Simulation summary

reaction of adsorbed Al(CH3)3 with adsorbed MoO2I2 to form adsorbed Al(CH3)3I and MoO2I on Mo(111) | harmonic transition-state theory on RPBE//rev-vdW-DF2 (remark: a bond is so stretched that an adsorbate may be little more than its pieces; the barrier may be far too high, as the path may not begin at the reactant's lowest pose; only an estimate, as no saddle converged; further bonds break past the saddle) | log10 of the forward rate constant in s⁻¹ at 200 °C, per site at unit coverages -21.1 | log10 of the forward rate constant in s⁻¹ at 300 °C, per site at unit coverages -15.2 | log10 of the forward rate constant in s⁻¹ at 400 °C, per site at unit coverages -11.1
decomposition of SiHCl3* to SiHCl2* + Cl* over Ni/Si-terminated NiSi(111) in the presence of coadsorbed CO (8.6 nm⁻²), 1.16 nm² cell | harmonic transition-state theory on r2SCAN+rVV10//rev-vdW-DF2 (remark: the same calculation in rev-vdW-DF2 missed its lab check on clean surfaces' barriers; the surface itself rearranges; the barrier may be too high, as the path starts above the reactants' lowest state; the layer rearranges into a higher form than its reference, and a lower one may exist; further bonds break past the saddle) | log10 of the forward rate coefficient in s⁻¹ at 200 °C -15.1 | log10 of the forward rate coefficient in s⁻¹ at 300 °C -10.3 | log10 of the forward rate coefficient in s⁻¹ at 400 °C -6.9
reaction Cu(cyclo[CCHCHCHCH])(P(CH3)3)* → Cu(P(CH3)3)* + cyclo[CCHCHCHCH]* on Al/Cu-terminated η2-CuAl(001) (axes b < c < a) | harmonic transition-state theory on optB88-vdW//rev-vdW-DF2 (remark: the same calculation in rev-vdW-DF2 missed its lab check on barriers) | log10 of the forward rate coefficient in s⁻¹ at 200 °C 5.2 | log10 of the forward rate coefficient in s⁻¹ at 300 °C 6.6 | log10 of the forward rate coefficient in s⁻¹ at 400 °C 7.6 | log10 of the reverse rate coefficient in s⁻¹ per surface site at 300 °C, for unit coverages of the reacting species 4.2
the reaction Si2H6* + F* → SiH3SiH2* + HF* on Ru/Si-terminated CsCl-type RuSi(110) precovered with 12.3 F per nm², 0.97 nm² cell | harmonic transition-state theory on r2SCAN+rVV10//rev-vdW-DF2 (remark: the same calculation in rev-vdW-DF2 missed its lab check on clean surfaces' barriers; the surface itself rearranges; the layer rearranges into a lower form than its reference; an adsorbed state may be short-lived; it may split as it lands; the layer has a lower arrangement that the search missed; may include a further rebuilding of the surface; only an estimate, as no saddle converged) | log10 of the forward rate constant in s⁻¹ at 200 °C, per site at unit coverages -0.1 | log10 of the forward rate constant in s⁻¹ at 300 °C, per site at unit coverages 1.6 | log10 of the forward rate constant in s⁻¹ at 400 °C, per site at unit coverages 2.9
reaction Ti(CH3)Cl3* + H* → Ti(CH3)Cl2* + HCl* on Al-terminated γ-TiAl(110) precovered with 8.8 H per nm², 1.37 nm² cell | harmonic transition-state theory on r2SCAN+rVV10//rev-vdW-DF2 (remark: the same calculation in rev-vdW-DF2 missed its lab check on clean surfaces' barriers; the energy of spin polarization is rev-vdW-DF2's; only an estimate, as no saddle converged; the slab's lower magnetic state isn't used; may be too fast, as any rise to the separated fragments isn't counted) | log10 of the forward rate constant in s⁻¹ at 200 °C, per site at unit coverages -11.0 | log10 of the forward rate constant in s⁻¹ at 300 °C, per site at unit coverages -6.5 | log10 of the forward rate constant in s⁻¹ at 400 °C, per site at unit coverages -3.3
the reaction SiH3F* → SiH3* + F* on Si-terminated ZrSi2(021) (axes c < a < b) | harmonic transition-state theory on RPBE//rev-vdW-DF2 (remark: DFT didn't follow the whole path) | log10 of the forward rate coefficient in s⁻¹ at 200 °C 4.5 | log10 of the forward rate coefficient in s⁻¹ at 300 °C 5.7 | log10 of the forward rate coefficient in s⁻¹ at 400 °C 6.6 | log10 of the reverse rate coefficient in s⁻¹ per surface site at 300 °C, for unit coverages of the reacting species -1.1 | common logarithm of the reaction probability per molecule striking the surface from the gas at 300 °C -10.3
HfF3(ads) → HfF2(ads) + F(ads) on HfSi(210) (Si termination, b < c < a setting) | harmonic transition-state theory on r2SCAN+rVV10//rev-vdW-DF2 (remark: the same calculation in rev-vdW-DF2 missed its lab check on barriers) | log10 of the forward rate coefficient in s⁻¹ at 200 °C -1.8 | log10 of the forward rate coefficient in s⁻¹ at 300 °C 0.7 | log10 of the forward rate coefficient in s⁻¹ at 400 °C 2.5 | log10 of the reverse rate coefficient in s⁻¹ per surface site at 300 °C, for unit coverages of the reacting species 8.4
reaction Me-amd* → CH3CNCH3* + CH3N* on Sc/Si-terminated ScSi(010) (axes c < a < b), Me-amd: N,N'-dimethylacetamidinate | harmonic transition-state theory on RPBE//rev-vdW-DF2 (remark: the surface itself rearranges; the barrier may be too low, as DFT didn't follow the whole path) | log10 of the forward rate coefficient in s⁻¹ at 200 °C -8.0 | log10 of the forward rate coefficient in s⁻¹ at 300 °C -4.5 | log10 of the forward rate coefficient in s⁻¹ at 400 °C -2.0 | log10 of the reverse rate coefficient in s⁻¹ per surface site at 300 °C, for unit coverages of the reacting species 2.7